{"compound": "monoclinic ZrO2", "space_group": "P21/c", "system": "Sn on Zr's site, charge -1, spin 1/2, about C1 symmetry, nucleus: O with 3 Zr at 2.13 to 2.23 Å and 1 Sn at 2.34 Å, 2.34 Å from the atom with the most spin", "method": "r2SCAN on HSE06 geometries", "remark": "this charge is never the stable one", "¹⁷O quadrupolar coupling constant CQ [MHz]": -1.20, "net spin within the atom's Voronoi cell [electrons]": 0.057}